Within r2SCAN meta-GGA, CuGa<sub>3</sub>Sc<sub>3</sub> in No. 12 is found to have an electron-phonon resistivity at 300 K of 62.5 uOhm cm.